{"formula": "Al3As5BGa", "sg": "R3m", "case": "(11-20) surface plane, 3.9 Å thin film", "xc": "r2SCAN", "theoretical band gap [eV]": 1.90}
{"formula": "zinc blende beryllium selenide", "xc": "TASK", "theoretical band gap [eV]": 3.96, "experiment": "band gap = 4.2 eV"}
{"formula": "Ge3SSnTe3", "sg": "Pm", "xc": "vdW-DF-cx", "remark": "doubtful: the gap is so narrow that the bands may be crossed or inverted", "theoretical band gap [eV]": 0.10}
{"formula": "SrTcO3", "case": "(110) film, about 10 Å thick (on the ordered crystal's own axes), with S for the outermost O", "xc": "HSEsol", "theoretical band gap [eV]": 1.25}
{"formula": "AlBiO4", "sg": "Cmmm", "case": "(100) surface plane, 6.5 Å thin film", "xc": "HSE06", "theoretical band gap [eV]": 0.73}
{"formula": "ZrSnSe4", "sg": "Pmn21", "case": "sheet, 3 layers", "xc": "optB88-vdW", "theoretical band gap [eV]": 0.00}
{"formula": "Cd2CsNaSb2", "sg": "P-3m1", "case": "(11-20) surface plane, 7.3 Å thin film", "xc": "LDA", "theoretical band gap [eV]": 0.00}
{"formula": "LaIrRhSb2", "sg": "P4/nmm", "case": "(100) surface, 6.8 Å film", "xc": "vdW-DF-cx", "theoretical band gap [eV]": 0.00}
{"formula": "LaSn", "sg": "Cmcm", "xc": "HSE06", "theoretical band gap [eV]": 0.00}
{"formula": "Ni2Cu3Al4In", "sg": "Cm", "xc": "HISS", "theoretical band gap [eV]": 0.00}
{"formula": "CuPt4", "sg": "I4/m", "case": "(100) surface plane, 9.1 Å thin film", "xc": "HSE06", "theoretical band gap [eV]": 0.00}
{"formula": "NSc2", "sg": "I4_1/amd", "case": "(001) surface plane, 11.8 Å thin film", "xc": "r2SCAN+rVV10", "theoretical band gap [eV]": 0.00}
{"formula": "O8VW3", "sg": "Immm", "xc": "WC", "theoretical band gap [eV]": 0.00}
{"formula": "Sb2Te3", "sg": "Fdd2", "case": "(110) surface, 9.5 Å film", "xc": "HSE12", "theoretical band gap [eV]": 1.01, "experiment": "Sb2Te3 (phase not stated): band gap = 0.3 eV (approximate value, p-type)"}
{"formula": "F6InMoZn", "sg": "P312", "xc": "HSE06", "theoretical band gap [eV]": 3.64}
{"formula": "Pb4Se3Sr2Te3", "sg": "C2/m", "xc": "HSE06", "theoretical band gap [eV]": 1.56}